Calculated properties

[DFT (PBEsol)] MoMn3Pd12 [P4/mmm, tetragonal], 3 GPa: near-Fermi-level density of states (DOS, window half-width ≈ 0.4 eV) = 0.866 states/eV per atom, spin polarization near EF = 21.07 %, largest on-site spin moment = 3.759 μ_B